Simulation summary

BaCu2Au9 (I41/amd) by r2SCAN => field gradient Vzz (Ba) 0.38 ×10²¹ V/m², field gradient's asymmetry (Ba) 0.00, quadrupole coupling size (Ba) 2.16 MHz, highest NQR line (Ba) 1.08 MHz, field gradient Vzz (Cu) 2.66 ×10²¹ V/m², field gradient's asymmetry (Cu) 0.29